r2SCAN+rVV10 gives the etch step *Ti + *OH + HI(g) → *Ti-I + H2O(g) (HI turning OH into H2O) on hydroxylated TiO2(001) (anatase), 4.7 terminal OH nm⁻² (periodic surface cell, 1.28 nm² in area) (remark: not checked against measurements; a better way to the gas may need less) an energy change on desorption of the gaseous product of 1.76 eV.
HSE06-D3(BJ)//r2SCAN+rVV10 with a CCSD(T) cluster correction gives the etch step (*O)3SiF + HF(g) + H2O(g) → (*O)2SiF2 + *OH + H2O(g) (HF breaking the Si-O back bond, with H2O as the proton's relay; biaxially strained by +2%) on α-cristobalite SiO2(101) surface with 4.9 single silanols/nm² (simulation box with 1.70 nm² in-plane area) (remark: not checked against measurements; a better way to the gas may need less) an E_des of the gaseous product of 0.54 eV.
HSE06-D3(BJ)//r2SCAN+rVV10 predicts that the ligand transfer F* + SOCl2 → Cl* + SOFCl, which hands Cl to a top Zr atom (originally bonded to 6 F) on beta-ZrF4 (-111) (periodic surface cell, 1.80 nm² in area) (remark: not checked against measurements; includes a rearrangement after desorption) has an energy change on desorption of the gaseous product of -0.45 eV.
HSE06-D3(BJ)//r2SCAN+rVV10 predicts that the etch step (*Si)(*SiH)2Si• + Br2(g) → (*Si)(*SiH)2SiBr + Br(g) (the dangling bond taking Br from Br2) on Si(110):H (1 H per top Si) (simulation box with 1.25 nm² in-plane area) (remark: not checked against measurements) has an E_des of the gaseous product of 0.46 eV.
RPBE//r2SCAN+rVV10 gives the etch step *OH + *OH → *O + H2O(g) (H2O forming from OH and a neighbouring OH; once the site has reacted with 2 HF) on bare (001) surface of monoclinic ZrO2 (simulation box with 1.07 nm² in-plane area) (remark: not checked against measurements; a better way to the gas may need less; the surface is metastable, as it has a lower form) an E_des of the gaseous product of 0.84 eV.
RPBE//r2SCAN+rVV10 predicts that the etch step *OH + *OH → *O + H2O(g) (H2O forming from OH and a neighbouring OH; once the site has reacted with 2 HBr) on adsorbate-free rutile SnO2(110) (simulation box with 1.29 nm² in-plane area) (remark: not checked against measurements; includes a rearrangement after desorption; sensitive to the slab's thickness) has an E_des of the gaseous product of 0.23 eV.
r2SCAN+rVV10 gives the etch step (*N)2SiF2 + HF(g) + NH3(g) → (*N)SiF3 + *NH + NH3(g) (HF breaking the Si-N back bond, with NH3 as the proton's relay; once the site has reacted with 1 HF; the site also has a dative bond to *NH2) on β-Si3N4(0001) passivated by 6.0 NH2 and 6.0 NH per nm² (periodic surface cell, 1.50 nm² in area) (remark: not checked against measurements; a better way to the gas may need less) an energy change on desorption of the gaseous product of 0.38 eV.
rev-vdW-DF2//r2SCAN+rVV10 predicts that the etch step (*Ge)GeCl3 + Cl(g) → *Ge• + GeCl4(g) (Cl• breaking the last Ge-Ge back bond) on (111) surface of germanium with one H atop every top-layer Ge atom (periodic surface cell, 1.25 nm² in area) (remark: not checked against measurements; its electronic state is in doubt) has an energy change on desorption of the gaseous product of 0.28 eV.
HSE06-D3(BJ)//r2SCAN+rVV10 gives the etch step *SH + *SH → *S + H2S(g) (H2S forming from SH and a neighbouring SH; once the site has reacted with 2 HF) on bare zinc-blende ZnS(110) (periodic surface cell, 1.22 nm² in area) (remark: not checked against measurements) an energy change on desorption of the gaseous product of 0.80 eV.